formula  space group  functional  remark  energy per atom referenced to the R3m structure [meV per atom]
post-aragonite SrCO3  -  DFT-LDA  doubtful: it includes the strain energy of another functional's geometry  44.58
hexagonal GaS  P63/mmc  HSE06+D3(BJ)  doubtful: it includes the strain energy of another functional's geometry  345.1